Task: estimate the hybrid DFT (HSE06) result for InSbSe [Cm].
Answer: calculated VBM–CBM gap 1.50 eV